Computed values

Crystal, Symmetry, Method, Real part of the dielectric function at 633 nm, Imaginary part of the dielectric function at 633 nm
tetragonal CaIr₂Ga₂, No. 139, r2SCAN meta-GGA, 0.25, 28
Ba2Pd4SnBi3, P-4m2, r2SCAN+rVV10, -5.8, 7.6
tetragonal YNi₂Sn₂, No. 129, r2SCAN meta-GGA, -1.1, 11
hexagonal Y₃Mg₃Ag₂Ga, No. 189, r2SCAN meta-GGA, -7.3, 20
tetragonal Ba₂AuZn₃Ga₄, No. 115, r2SCAN meta-GGA, -6.1, 15
orthorhombic HfZrAuN, No. 63, r2SCAN meta-GGA, -0.73, 22
hexagonal Pd₆ZnSb₂, No. 189, r2SCAN meta-GGA, -0.16, 22
Y8AsTe4Se3, R-3m, r2SCAN+rVV10, -2.9, 6.5
tetragonal La₂AgBi₄, No. 115, r2SCAN+rVV10, 3.7, 11
orthorhombic ScZr₂Ru, No. 44, r2SCAN meta-GGA, 2.4, 26
orthorhombic MoNi₂Rh, No. 59, r2SCAN meta-GGA, -0.71, 51
monoclinic Pd₂AuGa₄, No. 12, r2SCAN meta-GGA, -9.4, 13
tetragonal SrMgInGe₂, No. 119, r2SCAN meta-GGA, 6.0, 17
monoclinic AgAuSb₄, No. 10, r2SCAN+rVV10, -35, 31
cubic K₄NaZn₃F₁₂, No. 229, r2SCAN meta-GGA, 1.6, 0.18
hexagonal BaIr₃Zn₂, No. 191, r2SCAN meta-GGA, -9.4, 24
tetragonal LaCoNiGe₂, No. 119, r2SCAN meta-GGA, 1.5, 13
SmRh6Ge4, P-6m2, r2SCAN meta-GGA, 1.2, 22
LiPd2AgH2, Cmmm, r2SCAN meta-GGA, 3.1, 12
tetragonal Pd₄Zn₃Si, No. 139, r2SCAN meta-GGA, -7.9, 5.4
cubic TiCoPtAl, No. 216, r2SCAN meta-GGA, 20, 17
monoclinic Ba₂Au₆InGe, No. 12, r2SCAN meta-GGA, -7.8, 14
monoclinic V₂Ru₅Ir, No. 8, r2SCAN meta-GGA, 5.7, 48
monoclinic BaIn₂Sn₃, No. 12, r2SCAN meta-GGA, -17, 29
tetragonal HoIrSi₃, No. 107, r2SCAN meta-GGA, 0.58, 26
tetragonal Ni₂CuZn₅, No. 139, r2SCAN meta-GGA, -0.52, 8.2
monoclinic SrMg₉Al₃, No. 12, r2SCAN meta-GGA, -26, 21
monoclinic Sc₄CSe₂S, No. 10, r2SCAN meta-GGA, 5.5, 5.5
tetragonal BaRuZnGa₂, No. 123, r2SCAN meta-GGA, 14, 11
tetragonal FePd₃Pt₄, No. 139, r2SCAN meta-GGA, -18, 25
hexagonal CaRh₃Sn₂, No. 183, r2SCAN meta-GGA, -9.2, 14
tetragonal ScTi₄Rh₅, No. 123, r2SCAN meta-GGA, 2.4, 15